crystal; space group; case; method; remark; result
zinc blende InP; -; In-site Rh (Rh_{In}), total magnetic moment 0 μB for q = +2 and 1 μB for q = +1; HISS; -; "ΔQ (+2/+1) 2.55 amu^½ Å; largest single-atom relaxation between charge states +2 and +1 0.15 Å"
amorphous 1:2:1 indium-gallium-zinc oxide; -; O atom (bonded to 2 Ga and 1 Zn at 1.82 to 1.97 Å), undefected host, quenched structure no. 6; HSE06 on r2SCAN geometries; "such values missed their lab check; a learned potential made the glass"; ¹⁷O quadrupolar coupling constant C_Q -4.29 MHz
NiSi; Pnma, no. 62; aluminum–carbon pair, where aluminum replaces silicon and carbon is displaced from the center of a vacant nickel site,, MnP-type lattice, 96-site supercell, 4.13 Å apart on sites 3.48 Å apart, with 1 host neighbour(s) in common, C next to 4 Si and 1 Ni; r2SCAN meta-GGA; "not checked against measurements; may include binding to the vacancy beside C; the interaction reaches far, so further shells and periodic images may matter"; binding energy (positive for attraction) 0.094 eV
β-Ga2O3; -; Ga-site Mg complexed with O-site S (Mg_{Ga}–S_{O}), charge 0, spin 1/2, on the O site with 3 Ga at a mean 1.91 Å and the Ga site with 6 O at a mean 2.00 Å, about C1 symmetry, nucleus: Ga with 6 O at 1.92 to 2.07 Å, 3.19 Å from the atom with the most spin; HSE06 hybrid DFT; this charge is never the stable one; "⁶⁹Ga quadrupolar coupling constant C_Q 9.97 MHz; asymmetry parameter η 0.38; net unpaired spin inside the atomic Voronoi polyhedron -0.003 electrons; atomic s spin population ρ_s (PAW sphere) -0.001 electrons; spin-up minus spin-down p occupation in the atom's PAW sphere -0.002 electrons"